First-principles data

1. amorphous In-Ga-Zn-O (In:Ga:Zn = 2:1:3), O atom (bonded to 2 In and 2 Zn; 1.81 Å from the defect) at interstitial H (charge +1; as a hydroxyl; nearest metals Zn at 2.3 Å, In at 2.3 Å, Zn at 2.4 Å, Ga at 2.7 Å and Zn at 3.0 Å): LAK on r2SCAN geometries (remark: such values missed their lab check; a learned potential made the glass) C_Q(¹⁷O) -2.41 MHz
2. nonpolar o-phase (Pbcn) ZrO₂ (100) film with 6 layers of metal ions and vacuum on both sides, Miller indices referred to a 5.0 × 5.6 × 5.2 Å cell, 2 H₂O adsorbed per 29 Å² surface cell on each side: HSE06 on r2SCAN+rVV10 geometries (remark: not checked against measurements) bulk energy of the parent phase with respect to monoclinic P21/c bulk 112.1 meV per cation